DFT results

* β-Si3N4 (0001) surface, 4.4 Å thick film: r2SCAN meta-GGA ionisation energy 6.03 eV
* ordered Ti0.5Zr0.5N (P4/mmm, #123), neutral O at an interstitial site (O_i), 32-atom supercell, referenced to the pure elements: DFT-LDA (remark: doubtful: it includes the strain energy of another functional's geometry) energy of formation -1.18 eV
* ZrTaN, (100) film, around 8 angstroms thick, outermost zirconium swapped out for hafnium: GGA-PBEsol work function 4.00 eV
* ordered Mg0.5Zn0.5O (11-20) surface (P3m1, #156), 8.2 Å thick film: DFT-LDA ionisation energy 6.06 eV
* Al2Cu2Rh (R3m, #160): r2SCAN meta-GGA density of states N(E) averaged over approximately EF ± 0.4 eV 0.443 states/eV per atom
* AlCoAgO3 (Imm2, #44): GGA-PBE (remark: not the ground state) total magnetic moment per atom 0.50 Bohr magnetons per atom
* ordered Hf0.5Ti0.5O2 (I-4m2, #119), neutral O vacancy (VO) (next to 1 Hf and 2 Ti), 30-atom supercell: GGA-PBEsol mean outward displacement of first-shell atoms from the defect site 0.174 Å, maximum displacement of a host atom from its unrelaxed position 0.198 Å
* VZnF5 (C2/c, #15): GGA-PBEsol formation energy per atom -2.52 eV/atom
* CuSnO2 (P4mm, #99), sheet, 1 monolayer: PBE+D3(BJ) work function 5.04 eV
* Ti2HfN3 (P-3m1, #164): r²SCAN+rVV10+SOC density of states N(E) averaged over approximately EF ± 0.4 eV 0.358 states/eV per atom
* NbTiGe4 (010) surface (Amm2, #38), 5.6 Å thick film: r2SCAN meta-GGA work function 4.56 eV
* ordered Sn0.25Si0.25Ge0.5 (P3m1, #156), In incorporated on the Sn sublattice (InSn) (site 3 of 3), on 1 of 9 sublattice sites: r2SCAN meta-GGA (remark: doubtful: it includes the strain energy of another functional's geometry) substitution energy 0.16 eV
* NbTaLiNaO6 (R3, #146): HSE06@PBE calculated bandgap 5.11 eV
* TaC (P63mc, #186), P incorporated on the C sublattice (PC) (site 1 of 2), on 1 of 16 sublattice sites: GGA-PBE density of states N(E) averaged over approximately EF ± 0.4 eV 0.451 states/eV per atom
* ordered Sn0.5Ge0.25Si0.25 (R3m, #160), In incorporated on the Sn sublattice (InSn) (next to 1 Si and 3 Sn), on 1 of 14 sublattice sites: PW91 density of states N(E) averaged over approximately EF ± 0.4 eV 0.224 states/eV per atom
* SnHfZrSr3O9 (Amm2, #38): MACE-MPA-0 (machine-learned potential) highest zone-center phonon frequency of the computed cell 780.0 cm-1
* GaInAlPSb2 (P21, #4), neutral P vacancy (VP), 24-atom supercell, referenced to the pure elements: DFT-LDA (remark: doubtful: it includes the strain energy of another functional's geometry) energy of formation 2.74 eV
* NbTiB2 (010) surface (Amm2, #38), 6.5 Å thick film: r2SCAN meta-GGA average nearest-neighbour interatomic distance 2.034 Å, z_max − z_min of the slab's atomic positions 4.823 Å, minimum nearest-neighbour distance 1.747 Å
* CdPbTe2 (R-3m, #166): MACE-MPA-0 (machine-learned potential) bulk modulus B 42 GPa
* Zr3N2 (R-3c, #167): GGA-PBE unit cell dimension a 5.656 Å, cell parameter along the c axis 15.73 Å
* NbSb2 (C2/m), W substituting for Nb, 25% W: GGA-PBE unit cell dimension a 10.29 Å, cell parameter along the b axis 3.677 Å, cell parameter along the c axis 8.334 Å, average distance from the impurity site to the 9 nearest atoms 2.921 Å, change in average atomic volume -1.275 %
* BaCl2, (110) film, around 10 angstroms thick, outermost barium swapped out for strontium: GGA-PBE calculated minimum direct energy gap 4.563 eV
* MoWReO9 (P2/m, #10): MACE-MPA-0 (machine-learned potential) atomic volume 15.5 Å³/atom
* Zr3Te2S (10-10) surface (R32, #155), 5.5 Å thick film: GGA-PBE work function 3.90 eV
* InAlN2 (P3m1), Mg substituting for Al, 1 in 9: GGA-PBEsol substitution energy 2.21 eV
* SiO2 (I-4, #82): PBE+D3(BJ) (remark: doubtful: it includes the strain energy of another functional's geometry) formation energy per atom -2.73 eV/atom [lab value: SiO2 (low quartz (α-quartz), P3121): formation enthalpy = -910.9 kJ/mol, or -3.147 eV/atom (298 K)]
* Al2InN3, (11-20) film, slab thickness of about 10 Å, surface indexed in the ordered cell: HSE06@PBE calculated bandgap 2.16 eV
* Al4GaCuO8 (F-43m, #216), neutral Li at an interstitial site (Li_i), 28-atom supercell, referenced to the pure elements: vdW-DF-cx (remark: doubtful: it includes the strain energy of another functional's geometry) energy of formation 1.59 eV
* delta-HfN, neutral B at an interstitial site (B_i), supercell of 32 atoms, under nitrogen-rich conditions: GGA-PBE (remark: doubtful: it includes the strain energy of another functional's geometry) energy of formation 4.36 eV
* FeZr6TeS (P-6, #174): r2SCAN meta-GGA atomic volume 19.7 Å³/atom
* GaInNAs, (11-20) film, thickness ≈ 8 Å, indices referred to the ordered cell, Sb substituted for the outermost As: GGA-PBE average nearest-neighbour interatomic distance 2.120 Å, vertical distance between the top and bottom atoms 7.380 Å, minimum distance d_min from a substitution site to any atom in the rest of the slab 2.615 Å
* NiClI (R3m, #160), sheet, 3 monolayers: HSE06 hybrid DFT (remark: doubtful: the run may have ended in a false, metastable or unconverged electronic or spin state) total magnetic moment per atom 0.66 Bohr magnetons per atom